DFT results

Rb2BiTaO6 in R-3m by DFT (r2SCAN) => magnetic moment 0.00 μB/atom